Calculated properties

According to r2SCAN + spin-orbit coupling, holes in Mg2CdO3 (P-3m1) has a Seebeck coefficient α for a doping density of 1e+18/cm³ at 900 K of 900 uV/K, a Seebeck coefficient α for a doping density of 1e+19/cm³ at 900 K of 702 uV/K, a Seebeck coefficient α for a doping density of 1e+20/cm³ at 900 K of 503 uV/K and a Seebeck coefficient α for a doping density of 1e+21/cm³ at 900 K of 306 uV/K.
At the r2SCAN+rVV10 level, PdSe<sub>6</sub>Br<sub>2</sub> (P-1) shows a cell volume per atom of 26.7 A^3/atom.
At the r²SCAN level, MgZn2-type Cu<sub>2</sub>Cd shows a ρ(300 K) of 6.9 μΩ cm.
According to HSE06 + spin-orbit coupling, electrons in HfGe2F8 (C2/m) has a maximum power factor per unit relaxation time (PF/τ) at room temperature of 19 ×10¹⁰ W/(m K² s), a maximum power factor per unit relaxation time (PF/τ) at 600 K of 35 ×10¹⁰ W/(m K² s) and a maximum power factor per unit relaxation time (PF/τ) at 900 K of 46 ×10¹⁰ W/(m K² s).
At the r2SCAN + spin-orbit coupling level, p-type conduction in SrTiN<sub>2</sub> (P4/nmm) (remark: The undoped crystal's own electrons and holes change the coefficient by 10 μV/K or more up to 10¹⁸ per cm³ at 900 K, and the second set's often at heavier doping and lower temperature too. Those values hang on the gap, and on giving electrons and holes the same relaxation time. r2SCAN usually makes a gap too narrow. HSE06 gives these bands a gap of 1.94 eV) shows a maximum power factor per unit relaxation time (PF/τ) at room temperature of 32 ×10¹⁰ W/(m K² s), a maximum power factor per unit relaxation time (PF/τ) at 600 K of 80 ×10¹⁰ W/(m K² s) and a maximum power factor per unit relaxation time (PF/τ) at 900 K of 120 ×10¹⁰ W/(m K² s).
At the HSE06 + spin-orbit coupling level, electron carriers in Ca<sub>6</sub>TeSe<sub>5</sub> (C2/m) shows a Seebeck coefficient α for a doping density of 1e+18/cm³ at room temperature of -486 uV/K, a Seebeck coefficient α for a doping density of 1e+19/cm³ at room temperature of -290 uV/K, a Seebeck coefficient α for a doping density of 1e+20/cm³ at room temperature of -118 uV/K and a Seebeck coefficient α for a doping density of 1e+21/cm³ at room temperature of -27 uV/K.
According to r²SCAN, Sr<sub>3</sub>Pt<sub>2</sub>O<sub>6</sub> (C2/c) (for T = 300 K) has a frequency at which the normalised accumulated lattice thermal conductivity for 100 nm crystallites reaches 50% of 66 cm-1 and a frequency at which the normalised accumulated lattice thermal conductivity for 100 nm crystallites reaches 90% of 201 cm-1.
According to r2SCAN+U and HSE06, kieserite-type CoSeO4·H2O has a static ε<sub>r</sub> of 6.5.